Crystal  Case  Theory  Remark  Result
gas-phase dissociation Ni(CO)2(CNMe) → Ni(CO)(CNMe) + CO  CNMe: methyl isocyanide  PBE0-D3(BJ)//ωB97X-D3(BJ)  not checked against measurements  bond dissociation energy at 0 K 1.43 eV
amorphous In-Ga-Zn-O (In:Ga:Zn = 4:2:3)  O atom (bonded to 2 In and 1 Ga at 1.86 to 2.19 Å), defect-free, quenched sample 6  DFT-r2SCAN  such values missed their lab check; a learned potential made the glass  C_Q(¹⁷O) 4.15 MHz; electric field gradient asymmetry parameter 0.34
thermal ALD growth of Mo on the Mo(110) surface by alternating pulses of CpMo(η3-allyl)(CO)2 and NH$_{3}$  doses: 10 Pa for 2 s then 100 Pa for 10 s, with 5 s purges  a mean-field microkinetic model on optB88-vdW//rev-vdW-DF2 (worse than guessing on published processes)  this model missed its lab check; the precursor already loosens a ligand as it lands; the model has no sink for the precursor's carbon, so any that stays limits growth; no growth of Mo, with solid C favoured; that may be false, as this functional puts deposition too far uphill; not yet steady  net Mo loading per cycle at T = 100 °C 0.00 atoms/nm²; net Mo loading per cycle at T = 400 °C 0.0055 atoms/nm²
CH$_{3}$CNHCH$_{3}$* dissociation to CH$_{3}$CNHCH$_{2}$* + H* at the (0001) surface of ruthenium  -  rev-vdW-DF2  not checked against measurements  ΔE$_{rxn}$ (species adsorbed separately) -0.10 eV